r²SCAN gives an O atom (bonded to 1 In and 2 Ga; 3.04 Å from the defect) at interstitial H (charge -1; as a hydroxyl; nearest metals Ga at 2.4 Å, Zn at 2.6 Å, In at 2.8 Å, In at 2.9 Å and Ga at 3.2 Å) in a-In–Ga–Zn–O with cation ratio In:Ga:Zn = 1:4:1 (remark: such values missed their lab check; a learned potential made the glass; metals trap two of the electrons, and in HSE06 such forms are almost never as stable as charge +1) a C_Q(¹⁷O) of 5.70 MHz and a quadrupole asymmetry parameter η of 0.18.
HSE06 on r2SCAN geometries gives an O atom (bonded to 2 In, 1 Ga and 1 Zn at 1.95 to 2.29 Å) in amorphous InGaZnO4 (cooled at 3 K/ps) (defect-free, quenched sample 7) (remark: such values missed their lab check; a learned potential made the glass) a C_Q(¹⁷O) of -1.86 MHz.
HSE06 on r2SCAN geometries predicts that an O atom (bonded to 1 In and 3 Zn; 3.41 Å from the defect) at an O vacancy (charge +2; the missing O was bonded to 1 In and 3 Zn; nearest metals Zn at 2.0 Å, Zn at 2.3 Å, In at 2.4 Å, Zn at 2.6 Å and Zn at 3.3 Å) in a-In–Ga–Zn–O with cation ratio In:Ga:Zn = 1:1:4 (remark: such values missed their lab check; a learned potential made the glass) has a C_Q(¹⁷O) of 2.99 MHz.
HSE06 on r2SCAN geometries gives an O atom (bonded to 3 In; 3.44 Å from the defect) at interstitial H (charge +1; as a hydroxyl; nearest metals In at 2.6 Å, In at 2.7 Å, In at 2.8 Å, In at 2.9 Å and In at 3.0 Å) in amorphous In-Ga-O with In:Ga = 3:1 (remark: such values missed their lab check; a learned potential made the glass; includes a lasting rearrangement of the glass) a C_Q(¹⁷O) of 3.96 MHz.
r2SCAN with semicore states gives an O atom (bonded to 3 In at 2.07 to 2.14 Å) in a-In–Ga–Zn–O with cation ratio In:Ga:Zn = 3:1:2 (quenched, defect-free, sample ID 4) (remark: such values missed their lab check; a learned potential made the glass) a C_Q(¹⁷O) of 2.64 MHz.
r²SCAN predicts that an O atom (bonded to 3 In and 1 Zn; 3.99 Å from the defect) at interstitial H (charge -1; as H on metal; nearest metals In at 1.9 Å, In at 1.9 Å, In at 2.5 Å, In at 2.8 Å and Zn at 3.3 Å) in a-In–Ga–Zn–O with cation ratio In:Ga:Zn = 5:1:3 (remark: such values missed their lab check; a learned potential made the glass; usually not the lowest form at this charge) has a C_Q(¹⁷O) of 2.81 MHz and a quadrupole asymmetry parameter η of 0.73.
LAK on r2SCAN geometries predicts that an O atom (neighbours Zn at 2.03 Å (which has 3 O), Zn at 2.04 Å (4 O), In at 2.19 Å (5 O), In at 2.23 Å (6 O); 2.52 Å from the defect) at interstitial H (charge -1; as H on metal; nearest metals Zn at 1.7 Å, In at 2.0 Å, Ga at 2.7 Å, In at 3.2 Å and In at 3.3 Å) in a-In–Ga–Zn–O with cation ratio In:Ga:Zn = 2:1:1 (remark: such values missed their lab check; a learned potential made the glass; usually not the lowest form at this charge) has a C_Q(¹⁷O) of 1.69 MHz and a quadrupole asymmetry parameter η of 0.57.
r²SCAN predicts that an O atom (bonded to 3 In; 2.56 Å from the defect) at an O vacancy holding one H (charge +1; as H on metal; the missing O was bonded to 4 In; nearest metals In at 2.0 Å, In at 2.1 Å, In at 2.4 Å, In at 2.4 Å and In at 3.7 Å) in In₂O₃ (amorphous) (remark: such values missed their lab check; a learned potential made the glass) has a C_Q(¹⁷O) of 4.42 MHz and a quadrupole asymmetry parameter η of 0.33.
r²SCAN predicts that an O atom (bonded to 2 In and 1 Ga; 2.80 Å from the defect) at interstitial H (charge +1; as a hydroxyl; nearest metals Zn at 2.3 Å, In at 2.5 Å, Zn at 2.6 Å, In at 2.7 Å and Zn at 3.2 Å) in a-In–Ga–Zn–O with cation ratio In:Ga:Zn = 1:1:2 (remark: such values missed their lab check; a learned potential made the glass) has a C_Q(¹⁷O) of 5.54 MHz and a quadrupole asymmetry parameter η of 0.21.
LAK on r2SCAN geometries predicts that an O atom (bonded to 4 In; 3.59 Å from the defect) at interstitial H (charge -1; as a hydroxyl; nearest metals Zn at 2.3 Å, Zn at 2.4 Å, In at 2.5 Å, In at 2.7 Å and In at 3.3 Å) in a-In–Ga–Zn–O with cation ratio In:Ga:Zn = 2:1:2 (remark: such values missed their lab check; a learned potential made the glass; metals trap two of the electrons, and in HSE06 such forms are almost never as stable as charge +1; includes a lasting rearrangement of the glass) has a C_Q(¹⁷O) of 2.13 MHz.
r²SCAN gives an O atom (bonded to 3 In; to 4 In without the defect; 2.84 Å from the defect) at an O vacancy holding one H (charge +1; as H on metal; the missing O was bonded to 1 In and 3 Zn; nearest metals Zn at 2.0 Å, Zn at 2.1 Å, Zn at 2.4 Å, In at 2.5 Å and In at 3.0 Å) in a-In–Ga–Zn–O with cation ratio In:Ga:Zn = 3:1:1 (remark: such values missed their lab check; a learned potential made the glass) a C_Q(¹⁷O) of 4.56 MHz and a quadrupole asymmetry parameter η of 0.23.
r²SCAN gives an O atom (bonded to 2 In and 1 Ga; to 1 In, 1 Ga and 1 Zn without the defect; 1.60 Å from the defect) at interstitial H (charge -1; as a hydroxyl; nearest metals In at 2.3 Å, In at 2.5 Å, Zn at 2.5 Å, In at 2.6 Å and In at 2.8 Å) in a-In–Ga–Zn–O with cation ratio In:Ga:Zn = 4:2:3 (remark: such values missed their lab check; a learned potential made the glass; metals trap two of the electrons, and in HSE06 such forms are almost never as stable as charge +1; the sign means little, as η is near 1) a C_Q(¹⁷O) of -3.44 MHz and a quadrupole asymmetry parameter η of 0.91.